Q: What does DFT (r2SCAN) give for oxygen vacancy in TiN(001)/monoclinic HfO$_2$(010)/TiN(001) capacitor stack with 7.5 nm⁻² of additional oxygen (within the monoclinic HfO$_2$ layer, d = 7.4 Å from the electrode's outermost plane, interface 1, 3 Hf neighbours, 9.4×10¹³ cm^-2) (remark: one site in one model; a lone defect's would differ; not checked against measurements)?
A: The formation energy with the electron reservoir at the electrode Fermi level and O$_2$ molecules as the atomic reservoir is 5.95 eV, the gettering energy of this site's O into the electrode on an inner N site, the N moving towards the interface or into it (negative if exothermic) is 5.25 eV, the O scavenging energy, site to pre-existing electrode N vacancy (negative if favorable) is 0.76 eV and the energy to move O from this site to the nearer interface (negative if favorable) is 3.64 eV.

Task: estimate the hybrid DFT (HSE06) result for interstitial O in a stack of monoclinic ZrO2(010) between TiN(001) electrodes (2.1 Å from the electrode's outer plane at interface 2, 9.2×10¹³ per cm²) (remark: one site in one model; the defect moves or rebonds away from this site; includes a wider rearrangement of the stack; not checked against measurements).
Answer: formation energy with the electron reservoir at the electrode Fermi level and O$_2$ molecules as the atomic reservoir -5.32 eV